{"formula": "As3O4I", "sg": "P4/mmm", "xc": "MACE-MPA-0 (machine-learned potential)", "lowest ω_opt(Γ) (< 0 if imaginary) [1/cm]": -159.6}
{"formula": "YZr3", "sg": "P4/mmm", "xc": "PBEsol", "lowest ω_opt(Γ) (< 0 if imaginary) [1/cm]": 65.83}
{"formula": "Ga2PN", "sg": "P4/mmm", "case": "+1.2% biaxial strain in the (001) plane", "xc": "HSE06", "lowest ω_opt(Γ) (< 0 if imaginary) [1/cm]": -278.8}
{"formula": "Sr2HfO4", "sg": "Pbam", "case": "under biaxial strain of +1.5% in the (001) plane", "xc": "PET-OMat-S (machine-learned potential)", "lowest ω_opt(Γ) (< 0 if imaginary) [1/cm]": 51.99}
{"formula": "Nb2RuCo", "sg": "P4/mmm", "xc": "PET-OMat-S (machine-learned potential)", "lowest ω_opt(Γ) (< 0 if imaginary) [1/cm]": 100.5}
{"formula": "Y3AsTe2", "sg": "P-3m1", "case": "under biaxial strain of +0.75% in the (0001) plane", "xc": "PET-OMat-S (machine-learned potential)", "lowest ω_opt(Γ) (< 0 if imaginary) [1/cm]": 76.90}
{"formula": "GaSnO3", "sg": "P-31m", "xc": "PET-OMat-S (machine-learned potential)", "lowest ω_opt(Γ) (< 0 if imaginary) [1/cm]": 107.1, "direction-averaged lattice contribution to the thermal conductivity at 300 K [W/(m K)]": 20.91, "phonon thermal conductivity perpendicular to the c-axis at 300 K [W/(m K)]": 26.32, "lattice thermal conductivity in the c direction at 300 K [W/(m K)]": 10.10, "average lattice thermal conductivity of the isotopically pure crystal at 300 K [W/(m K)]": 21.42}
{"formula": "ordered Mg0.5Zn0.5S0.75Te0.25", "sg": "R3m", "case": "under biaxial strain of +0.75% in the (0001) plane", "xc": "r²SCAN", "lowest ω_opt(Γ) (< 0 if imaginary) [1/cm]": 35.39}